{"formula": "CsCO3", "sg": "R-3c", "xc": "r²SCAN+D3(BJ)", "volume [Å³/atom]": 23.0}
{"formula": "tetragonal Cs3TcO4", "sg": "No. 121", "xc": "TPSSh", "calculated band gap [eV]": 1.73}
{"formula": "orthorhombic AgBiSF2", "sg": "No. 63", "case": "Te atom occupying a S lattice site, 1/6 substitution", "xc": "PBEsol", "calculated widest gap near the Fermi level [eV]": 2.016, "calculated gap between filled and empty levels [eV]": 2.016}
{"formula": "(1 1 0) tetragonal Y3Ru2Zn surface", "sg": "No. 123", "case": "4.8 Å thick layer", "xc": "HSEsol", "calculated band gap [eV]": 0.00}
{"formula": "tetragonal La8SiBi5", "sg": "No. 82", "case": "neutral O in an interstitial position, vs. pure elements, 28 atoms/cell", "xc": "r²SCAN+D3(BJ)-ATM", "remark": "doubtful: it includes the strain energy of another functional's geometry", "defect formation energy [eV]": -5.02}
{"formula": "Sr2Pd4AuGa3", "sg": "P-4m2", "xc": "EV93", "density of states within about 0.4 eV of the Fermi level [states/eV per atom]": 0.459}
{"formula": "V6CrOsRu4", "sg": "Immm", "xc": "PET-OMat-S (machine-learned potential)", "transverse speed of sound in a polycrystal [km/s]": 3.193, "elastic Debye temperature [K]": 448.3}
{"formula": "trigonal B3N2As", "sg": "No. 156", "case": "neutral B monovacancy (site 3 of 6), supercell of 48 atoms", "xc": "TM", "density of states within about 0.4 eV of the Fermi level [states/eV per atom]": 0.055}
{"formula": "orthorhombic CaPbCu2As2F2", "sg": "No. 74", "xc": "r²SCAN+SOC", "remark": "doubtful: it includes the strain energy of another functional's geometry", "energy of formation [eV/atom]": -1.40}
{"formula": "tetragonal Ta3Cr", "sg": "No. 123", "xc": "MN15-L", "density of states within about 0.4 eV of the Fermi level [states/eV per atom]": 1.119}
{"formula": "tetragonal TaIr2RuSi2", "sg": "No. 107", "xc": "PBEsol", "shear modulus (Hill average) [GPa]": 140.9, "Young's modulus (Hill average) [GPa]": 363.8, "highest zone-centre vibration of the computed cell [cm⁻¹]": 457.2, "energy of mixing from TaRu3Si2 and TaIr3Si2 in the P4/mmm structure [meV/atom]": -87.89, "Poisson's ratio (Hill average)": 0.291, "longitudinal speed of sound in a polycrystal [km/s]": 5.699}
{"formula": "Zr6CoSn2", "sg": "P-62m", "case": "Na substituting for Zr (13-fold site), 1 in 18", "xc": "r²SCAN+SOC", "density of states within about 0.4 eV of the Fermi level [states/eV per atom]": 0.914}
{"formula": "(1 0 0) orthorhombic BaAg2GeS4 surface", "sg": "No. 23", "case": "10.0 Å thick layer", "xc": "rSCAN", "remark": "doubtful: it includes the strain energy of another functional's geometry", "surface energy [J/m2]": 0.37}
{"formula": "rhombohedral Hf2RuAl3", "sg": "No. 166", "case": "neutral Al monovacancy, supercell of 24 atoms", "xc": "r²SCAN", "mean outward shift of the defect site's first shell of neighbours [Å]": -0.081, "largest shift of a host atom [Å]": 0.141}
{"formula": "rhombohedral Ba3Mn2CoO9", "sg": "No. 160", "case": "neutral O monovacancy (site 2 of 3), vs. pure elements, 30 atoms/cell", "xc": "PBEsol", "defect formation energy [eV]": 2.55}
{"formula": "monoclinic Ca2ZrSnS6", "sg": "No. 14", "xc": "PBEsol", "shortest distance between two atoms [Å]": 2.522}
{"formula": "(1 1 0) tetragonal Al2GeSe surface", "sg": "No. 122", "case": "8.1 Å thick layer", "xc": "PBEsol", "surface energy [J/m2]": 0.67}
{"formula": "(3 1 1) cubic CaF2 surface", "sg": "No. 225", "case": "8.2 Å thick layer", "xc": "HSE06", "electron affinity [eV]": 1.20}
{"formula": "triclinic Cs3CuF6", "sg": "No. 2", "case": "neutral F monovacancy (site 3 of 3), supercell of 30 atoms", "xc": "DD-r²SCANH", "calculated gap between filled and empty levels [eV]": 5.251, "net spin moment of the cell [μB]": 5, "largest spin moment on one atom [μB]": 1.440}
{"formula": "Hf2Zr3N4", "sg": "P-3m1", "case": "neutral Zr vacancy (3-fold site), 36-atom cell, from the pure elements", "xc": "MACE-MPA-0 (machine-learned potential)", "defect formation energy [eV]": 2.83}
{"formula": "WPt12", "sg": "Im-3", "case": "neutral C interstitial, 26-atom cell, W-rich", "xc": "r²SCAN", "defect formation energy [eV]": 1.90}
{"formula": "trigonal TiHf2C2N", "sg": "No. 156", "case": "neutral C-on-N antisite defect, supercell of 24 atoms", "xc": "r²SCAN", "mean outward shift of the defect site's first shell of neighbours [Å]": -0.015, "largest shift of a host atom [Å]": 0.022}
{"formula": "cubic BaCuAs", "sg": "No. 198", "case": "K atom occupying a Ba lattice site, 1/16 substitution", "xc": "r²SCAN", "substitution energy [eV]": 1.60}
{"formula": "rhombohedral Au2CuIn2Sn", "sg": "No. 160", "case": "neutral Cu-on-Au antisite defect (next to 1 Cu, 4 In and 3 Sn), vs. pure elements, 24 atoms/cell", "xc": "SevenNet-0 (machine-learned potential)", "defect formation energy [eV]": 0.57}